Simulation summary

intermetallic MoIr(11-20) surface [P-6m2, no. 187], 5.5 Å thick
functional: SCAN
E_vac − E_F: 4.6 eV